PBEsol predicts that ordered Sc0.6Al0.4N in R-3m has a length of lattice vector a of 3.053 Å and a c-axis length of 37.34 Å.